Crystal & Space group & System & Functional & Result \\
\hline
Y3MnAl3SiGe & P-6 & - & MS2 & average volume per atom 19.2 A^3/atom \\
orthorhombic Mn₂CoAl₂B₂(100) surface & Cmmm & film 7.1 angstroms in thickness & PBEsol & work function Φ 4.39 eV \\